## tetragonal iridium(IV) oxide (space group P4<sub>2</sub>/mnm), Li on the Ir site (Li<sub>Ir</sub>)
r²SCAN results
partial charge on lithium from Bader analysis: 0.90 e
Li site moment, m(Li): 0 μB
relaxation volume ΔV<sub>rel</sub>: -3.0 Å3
shortest lithium-oxygen distance: 2.01 Å

## orthorhombic titanium monosilicide (space group Pnma), Li on the Si site (Li<sub>Si</sub>)
r²SCAN results
partial charge on lithium from Bader analysis: 0.78 e
Li site moment, m(Li): 0 μB
relaxation volume ΔV<sub>rel</sub>: 2.0 Å3
shortest lithium-silicon distance: 2.33 Å
shortest lithium-titanium distance: 2.62 Å

## hexagonal molybdenum monophosphide (space group P-6m2), Li diffusion via vacancies, on Mo's site, paired with a vacancy of Mo
r²SCAN results
remark: a structure wasn't relaxed in its final electronic state
lithium Bader net charge in the minimum-energy state: 0.86 e
m_Li, lowest-energy state: 0 μB
relaxation volume Ω<sub>rel</sub> of the lowest-energy state: -0.5 Å3
shortest Li-P distance in the lowest-energy state: 2.49 Å
shortest Li-Mo distance in the lowest-energy state: 3.16 Å

## Li_i in amorphous Ru<sub>70</sub>Ta<sub>30</sub>, relaxed from the largest voids, mean over sites
r²SCAN results
remark: a learned potential made the glass
net Bader charge on Li in the relaxed resting position: 0.82 e
V<sub>Bader</sub>(Li) at the energy minimum: 2.8 Å3
magnetic moment on Li at its relaxed site: 0 μB
distance from Li to its nearest neighbor at rest: 2.39 Å

## ScAl (space group Pm-3m), Li on Sc's site
r²SCAN results
partial charge on lithium from Bader analysis: 0.84 e
Li site moment, m(Li): 0 μB
relaxation volume ΔV<sub>rel</sub>: -5.8 Å3
shortest lithium-aluminum distance: 2.78 Å
shortest lithium-scandium distance: 3.39 Å

## β-gallium sesquioxide (space group C2/m), Li–S defect pair (Li<sub>Ga</sub>–S<sub>O</sub>), charge -2, on the O site with 3 Ga at 1.84 to 1.94 Å and the Ga site with 4 O at 1.84 to 1.87 Å, atom: Li with 3 O at 1.82 to 1.87 Å and 1 S at 2.27 Å, part of the defect
r²SCAN results
ground-state partial charge on lithium from Bader analysis: 0.83 e

## tetragonal tantalum nitride Ta<sub>4</sub>N<sub>5</sub> (space group I4/m), interstitial Li diffusion
r²SCAN results
net Bader charge of the Li atom in the transition state: 0.86 e
local magnetic moment on Li in the transition state: 0 μB
transition-state relaxation volume: 11.2 Å3
closest Li-N contact in the saddle-point configuration: 1.90 Å